First-principles data

Q: What does RPBE + harmonic transition-state theory give for helium diffusing interstitially in cubic Co (space group Fm$\bar{3}$m, #225) (ferromagnetic) (remark: not checked against measurements; most of the impurity would be trapped at vacancies, so a measured diffusivity would be lower)?
A: The log10 of the diffusion coefficient in m²/s at 100 °C is -9.8, the log10 of the diffusion coefficient in m²/s at 400 °C is -8.2, the log10 of the diffusion coefficient in m²/s at 800 °C is -7.5, the apparent activation energy of the diffusion coefficient at 400 °C is 0.25 eV and the log10 of the diffusion pre-exponential factor D$_{0}$ (m²/s) at 400 °C is -6.3.

Task: estimate the r2SCAN+rVV10 + harmonic transition-state theory on rescaled r2SCAN geometries and vibrations result for O migration by the interstitial mechanism in RuTi (space group Pm-3m) (remark: not checked against measurements).
Answer: log10 of the diffusion coefficient in m²/s at 100 °C -31.9, log10 of the diffusion coefficient in m²/s at 400 °C -20.5, log10 of the diffusion coefficient in m²/s at 800 °C -15.2, apparent activation energy of the diffusion coefficient at 400 °C 1.90 eV and log10 of the diffusion pre-exponential factor D$_{0}$ (m²/s) at 400 °C -6.3

Task: estimate the r2SCAN+rVV10 + harmonic transition-state theory on rescaled r2SCAN geometries and vibrations result for oxygen diffusing interstitially in tetragonal N$_{2}$TaTi (space group I4$_{1}$/amd, #141) (on the way O takes a site of N and pushes that atom out, in the fastest direction, along [001]) (remark: not checked against measurements; the real crystal is probably full of vacancies, unlike this ideal one; one saddle of the network is mostly a move of host atoms, with an assumed prefactor; most of the impurity would be trapped at vacancies, so a measured diffusivity would be lower).
Answer: log10 of the diffusion coefficient in m²/s at 100 °C -21.1, log10 of the diffusion coefficient in m²/s at 400 °C -14.6, log10 of the diffusion coefficient in m²/s at 800 °C -11.6, apparent activation energy of the diffusion coefficient at 400 °C 1.08 eV and log10 of the diffusion pre-exponential factor D$_{0}$ (m²/s) at 400 °C -6.5

Q: What does PBEsol + harmonic transition-state theory on rescaled r2SCAN geometries and vibrations give for argon diffusing interstitially in hexagonal CW (space group P$\bar{6}$m2, #187) (at rest Ar takes a site of C and pushes that atom out, in the fastest direction, nearly isotropic) (remark: not checked against measurements; the small cell strains the interstitial, raising its energy; the small cell strains the saddle, raising its energy; most of the impurity would be trapped at vacancies, so a measured diffusivity would be lower)?
A: The log10 of the diffusion coefficient in m²/s at 100 °C is -48.4, the log10 of the diffusion coefficient in m²/s at 400 °C is -29.6, the log10 of the diffusion coefficient in m²/s at 800 °C is -21.0, the apparent activation energy of the diffusion coefficient at 400 °C is 3.11 eV and the log10 of the diffusion pre-exponential factor D$_{0}$ (m²/s) at 400 °C is -6.4.

Q: What does r2SCAN + harmonic transition-state theory give for helium diffusing interstitially in trigonal Al$_{3}$Ni$_{2}$ (space group P$\bar{3}$m1, #164) (in the slowest direction, along [001]) (remark: not checked against measurements)?
A: The log10 of the diffusion coefficient in m²/s at 100 °C is -58.1, the log10 of the diffusion coefficient in m²/s at 400 °C is -34.3, the log10 of the diffusion coefficient in m²/s at 800 °C is -23.3, the apparent activation energy of the diffusion coefficient at 400 °C is 3.95 eV and the log10 of the diffusion pre-exponential factor D$_{0}$ (m²/s) at 400 °C is -4.7.

Q: What does RPBE + harmonic transition-state theory on rescaled r2SCAN geometries and vibrations give for an extra Cl atom in amorphous Al60Ti40 (mean over cells, no tunneling) (remark: not checked against measurements; a site's energy may be too low, if the glass itself settled; a most stable site has a host atom moved to another place, and a lower one may have been missed; the glass itself settled at a site, which makes this unsure; the chain of hops may not join up in DFT; mostly host atoms move at a saddle, so the prefactor is poor; for H in metallic glasses such barriers are mostly above the measured ones; a learned potential made the glass; may be off by several orders of magnitude)?
A: The log10 of the diffusion coefficient in m²/s at 25 °C is -38.9, the log10 of the diffusion coefficient in m²/s at 100 °C is -32.5 and the log10 of the diffusion coefficient in m²/s at 400 °C is -21.1.

Q: What does r2SCAN+rVV10 + harmonic transition-state theory on rescaled r2SCAN geometries and vibrations give for hydrogen diffusing interstitially in tetragonal N$_{3}$Nb$_{4}$ (space group I4/mmm, #139) (no tunneling, in the fastest direction, within the (001) plane) (remark: not checked against measurements; a lower path may have been missed)?
A: The log10 of the diffusion coefficient in m²/s at 100 °C is -52.1, the log10 of the diffusion coefficient in m²/s at 400 °C is -31.0, the log10 of the diffusion coefficient in m²/s at 800 °C is -21.3, the apparent activation energy of the diffusion coefficient at 400 °C is 3.49 eV and the log10 of the diffusion pre-exponential factor D$_{0}$ (m²/s) at 400 °C is -4.9.

Q: What does RPBE + harmonic transition-state theory on rescaled r2SCAN geometries and vibrations give for P migration by the interstitial mechanism in Ta2N (space group P-31m) (at rest P takes a site of N and pushes that atom out, in the fastest direction, within the (001) plane) (remark: not checked against measurements; the lowest interstitial has a host atom off its site, which may take a high barrier to reach; in the undisturbed crystal it would dissolve less, bind to vacancies more strongly and perhaps move faster; one saddle of the network is mostly a move of host atoms, with an assumed prefactor; reaching this path from the most stable site may cost more)?
A: The log10 of the diffusion coefficient in m²/s at 100 °C is -40.3, the log10 of the diffusion coefficient in m²/s at 400 °C is -25.4, the log10 of the diffusion coefficient in m²/s at 800 °C is -18.4, the apparent activation energy of the diffusion coefficient at 400 °C is 2.49 eV and the log10 of the diffusion pre-exponential factor D$_{0}$ (m²/s) at 400 °C is -6.7.